Simulation summary

| compound | system | functional | remark | result |
|---|---|---|---|---|
| gaseous Rh(C5Me5)(CO)2 | name: dicarbonyl(pentamethylcyclopentadienyl)rhodium | binary-encounter-Bethe (BEB) theory on G0W0 levels//ωB97X-D3(BJ) | not checked against measurements | electron-impact total ionization cross section (TICS) at 8 eV 0.310 Å²; electron-impact total ionization cross section (TICS) at 10 eV 1.41 Å²; electron-impact total ionization cross section (TICS) at 12 eV 3.02 Å²; electron-impact total ionization cross section (TICS) at 15 eV 6.41 Å²; electron-impact total ionization cross section (TICS) at 20 eV 14.7 Å²; electron-impact total ionization cross section (TICS) at 30 eV 26.9 Å² |
| the second transition state in the aqueous oxidation of the Si-Ge bond of SiH2(GeH3)-GeH3 (a cluster model of SiGe) by H2O2 | 6 further explicit waters, etchant at 1 mol/L, multistep oxidation; at this point: Ge-O forms, Si-Ge breaks, O-O breaks and 3 H transfers | B3LYP-D4/C-PCM | - | d(Si–Ge) for the bond to the leaving group 2.562 Å; imaginary-mode frequency νi (magnitude) 473 cm-1 |
| a shorted capacitor of polar (Pca21) ZrO2 (001) between Ti-ended TiN(111) electrodes | 8 cation planes thick, rock-salt TiN strained to fit the film, abrupt single-domain model, polarization counted from cubic fluorite, with 1/2 N added for each outermost cation at its top interface, polarized toward the top interface | spin-polarized r2SCAN+rVV10 on geometries relaxed without spin | the same calculation in HSE06 missed its lab check | Schottky barrier for electrons ΦBn (P away from the contact) 0.89 eV; EC − EF at the interface that the polarisation points towards 0.52 eV; p-type Schottky barrier with polarisation pointing away from the interface 3.53 eV; hole injection barrier at the electrode to which the polarization points 3.90 eV |
| [Fe(CH2N5)2(H2O)4] species in an aqueous medium | octahedral, quintet, ligand bound by 2 ring N; ligand, in any protonation state: 5-aminotetrazolate | B3LYP-D4/C-PCM with no outer waters | - | bond distance d(O–H) for the H with the most positive atomic charge 0.971 Å; zero point energy EZP 540.1 kJ/mol; CN(Fe) 6 |